formula & system & functional & remark & result \\
\hline
SiCl$_4$ on AlN(10-10) with full NH$_2$ coverage of the top Al atoms and full H coverage of the top N atoms (one per atom) & molecular adsorption, coverage 1.08 nm⁻² & r2SCAN+rVV10 & - & deformation energy of the surface 1.41 eV; deformation energy of the adsorbate 3.11 eV; interaction energy of the deformed adsorbate and surface -5.53 eV; nonlocal dispersion term of the adsorption energy -0.49 eV; zero-point energy change on adsorption 0.02 eV; highest harmonic wavenumber of the adsorbate 479 cm-1 \\
O interstitial in amorphous InGaZnO$_4$ (cooling rate 3 K/ps) & at a site where it rests at charge 0 as a peroxide ion, with O bonded to Zn at 2.08 Å, Ga at 2.20 Å, Zn at 2.21 Å, and O bonded to Ga at 1.93 Å, In at 2.20 Å & DFT (r2SCAN) & a learned potential made the glass; not checked against measurements, and a related check on crystals missed; one site in one model & transition level above valence band (0/-2) 0.76 eV \\